DFT results

formula  space group  system  theory  remark  result
wurtzite AlN  P63mc  O on N's site next to Y on Al's site, charge 0, spin 1/2, about C1 symmetry  DD-PBE0 on HSE06 geometries  this charge is never the stable one  net spin on all the Al atoms 0.43 electrons; net spin on all the N atoms 0.27 electrons; net spin on all the O atoms 0.08 electrons; net spin on all the Y atoms 0.23 electrons
α-Al2O3  -  Mo_Al, +1 charge state, S = 1, near-C1 symmetry  r2SCAN on HSE06 geometries  -  net spin on all the Al atoms 0.04 electrons; net spin on all the Mo atoms 1.56 electrons; net spin on all the O atoms 0.40 electrons